* SrCuZn2Ga (Imm2), (010) surface, 8.5 Å film: HSE06 work function 3.43 eV
* Y2IrNiAl (Imm2), (100) surface, 8.3 Å film: HSE06 work function 3.45 eV